Simulation summary

* gas-phase dissociation PdCp2⁻ (rearranged) → PdCp⁻ (rearranged) + Cp: ωB97M-V//ωB97X-D3(BJ) (remark: not checked against measurements) energy of dissociation at 0 K 2.53 eV